Calculated properties

According to LAK on r2SCAN geometries, an In atom (neighbours O at 2.03, 2.10, 2.13, 2.15 and 2.22 Å; nearest metal Ga at 3.09 Å; 2.47 Å from the defect) at an O vacancy (charge +1; the missing O was bonded to 1 In and 2 Ga; nearest metals Ga at 1.8 Å, Ga at 2.0 Å, In at 2.5 Å, In at 3.2 Å and Ga at 3.7 Å) in a-InGaZnO4 (cooling rate 3 K/ps) (remark: not checked against measurements; a learned potential made the glass; the isotropic part lacks core polarization; this form is never the stable one in HSE06) has an isotropic part of the ¹¹⁵In hyperfine tensor of -49.3 MHz, a principal value of A(¹¹⁵In) with the smallest magnitude of -42.7 MHz, an intermediate-magnitude principal value of the ¹¹⁵In hyperfine tensor of -52.2 MHz and a principal hyperfine parameter A_ii of ¹¹⁵In (largest in magnitude) of -52.9 MHz.